We ran r²SCAN on Ge migration by the vacancy mechanism in AuAl2 in Fm-3m (on Al's site, paired with a vacancy of Al) and found that its Q_Bader(Ge), lowest-energy state is 0.18 e, its magnetic moment of Ge in the lowest-energy state is 0 Bohr magnetons, its ground-state relaxation volume is -2.0 Å³, its shortest Ge-Au distance in the lowest-energy state is 2.60 angstrom and its shortest Ge-Al distance in the lowest-energy state is 3.02 angstrom.